First-principles data

Ba3TaTi2O9 (P4/mmm), -3% uniaxial strain along [110]; PBE; mean transverse strain ε_trans 0.851 %